1. GaB4O6N in F-43m, no spin: r2SCAN+U density 3.95 g/cm³
2. RbKZrTe3 in C2/m, monoclinic: r2SCAN+rVV10 density 4.61 g/cm³, energy above competing phases 5 meV/atom, cohesive energy 3.75 eV/atom
3. AuScO2 in R-3m, rhombohedral: r2SCAN density 8.24 g/cm³, cohesive energy 5.71 eV/atom
4. BePtS2 in P-4m2, tetragonal: r2SCAN density 6.73 g/cm³, energy above competing phases 22 meV/atom, cohesive energy 4.71 eV/atom
5. BaAl12O19 in P63mc, hexagonal: r2SCAN density 4.24 g/cm³, energy above competing phases 11 meV/atom, cohesive energy 6.41 eV/atom [measured: BaAl12O19 (P63/mmc): density = 3.64 g/cm³ (293 K)]
6. ScAlO3 in Pbcn: PBEsol density 3.30 g/cm³, energy above competing phases 72 meV/atom [measured: ScAlO3 (perovskite, Pnma): density = 4.28 g/cm³]
7. Sc2Ti4O11 in C2/c, monoclinic: r2SCAN density 4.18 g/cm³, energy above competing phases 87 meV/atom, cohesive energy 6.81 eV/atom
8. MnNiAl4 in P1, triclinic, treated as non-magnetic: r2SCAN density 4.73 g/cm³, cohesive energy 3.95 eV/atom, states at Fermi level 0.546 per eV per atom
9. W5PtC4 in P-6m2, hexagonal: r2SCAN density 16.83 g/cm³, energy above competing phases 27 meV/atom, cohesive energy 7.76 eV/atom, states at Fermi level 0.21 per eV per atom
10. Li4C3 in C2/m, monoclinic: r2SCAN+rVV10 density 1.56 g/cm³, cohesive energy 4.33 eV/atom
11. AgAuHg in I4mm, tetragonal: r2SCAN+rVV10 density 15.13 g/cm³, energy above competing phases 63 meV/atom, cohesive energy 2.56 eV/atom, states at Fermi level 0.30 per eV per atom
12. Ni3IrZn4 in P4/mmm, tetragonal: r2SCAN density 10.82 g/cm³, energy above competing phases 14 meV/atom, cohesive energy 3.61 eV/atom, states at Fermi level 0.41 per eV per atom
13. Li4Al8Nb3VN16 in P21, monoclinic: r2SCAN density 3.69 g/cm³, cohesive energy 5.56 eV/atom
14. PbHfO3 in R3c: r2SCAN density 10.11 g/cm³, energy above competing phases 18 meV/atom, cohesive energy 6.30 eV/atom
15. 2H-LiNbS2: r2SCAN density 4.29 g/cm³, energy above competing phases -61 meV/atom, cohesive energy 4.98 eV/atom
16. In2ThF6 in P-62m: r2SCAN density 6.15 g/cm³, energy above competing phases 74 meV/atom, cohesive energy 5.01 eV/atom
17. Ba10Ge7O3 in P-6m2: r2SCAN density 5.19 g/cm³, energy above competing phases 41 meV/atom, cohesive energy 4.09 eV/atom, states at Fermi level 0.27 per eV per atom
18. Rb3NbO4 in Pnma, orthorhombic, treated as non-magnetic: r2SCAN+U density 3.96 g/cm³
19. scandium niobate in P21212, orthorhombic: r2SCAN density 4.78 g/cm³, energy above competing phases 54 meV/atom, cohesive energy 6.94 eV/atom
20. InGeSe in P-3m1, trigonal: HSE06+D3 density 5.63 g/cm³, energy above competing phases 223 meV/atom
21. NaMnN2 in I-42d, tetragonal, treated as non-magnetic: r2SCAN density 3.45 g/cm³, cohesive energy 3.72 eV/atom, states at Fermi level 0.58 per eV per atom
22. Cu2BeSiSe4 in Pmn21: r2SCAN density 5.06 g/cm³, energy above competing phases 25 meV/atom, cohesive energy 3.79 eV/atom
23. Mg2Ir3Si in P63/mmc, hexagonal: r2SCAN density 11.78 g/cm³, energy above competing phases 48 meV/atom, cohesive energy 5.47 eV/atom, states at Fermi level 0.61 per eV per atom
24. Ag2AlO2 in P-3m1: r2SCAN density 7.44 g/cm³, cohesive energy 4.72 eV/atom, states at Fermi level 0.085 per eV per atom
25. AgAuIn2S4 in I-4: r2SCAN density 5.64 g/cm³, energy above competing phases 73 meV/atom, cohesive energy 3.35 eV/atom
26. Zr3Zn in P4/mmm, tetragonal: PBEsol density 6.95 g/cm³, energy above competing phases 25 meV/atom, states at Fermi level 1.01 per eV per atom
27. Li3CaHf8Zr4N16 in I4/mmm, tetragonal: r2SCAN density 9.46 g/cm³, energy above competing phases 65 meV/atom, cohesive energy 6.69 eV/atom, states at Fermi level 0.12 per eV per atom
28. Pt4TeSe4 in P-3m1: vdW-DF3-opt2 density 11.15 g/cm³, energy above competing phases 99 meV/atom, states at Fermi level 0.51 per eV per atom
29. NiAu3O6 in P3121: r2SCAN+U density 7.41 g/cm³, energy above competing phases 46 meV/atom
30. SbAsTe3 in C2/m, monoclinic: r2SCAN+rVV10 density 6.12 g/cm³, energy above competing phases 16 meV/atom, cohesive energy 2.73 eV/atom
31. aluminum antimonate in I41md, tetragonal: r2SCAN density 5.76 g/cm³, cohesive energy 5.23 eV/atom
32. aluminium fluoride in Fd-3m, cubic: r2SCAN density 2.50 g/cm³, energy above competing phases 20 meV/atom, cohesive energy 5.41 eV/atom [measured: AlF3 (R-3c): density = 3.07 g/cm³ (288 to 298 K), cohesive energy = 510 kcal/mol, or 5.53 eV per atom (298 K)]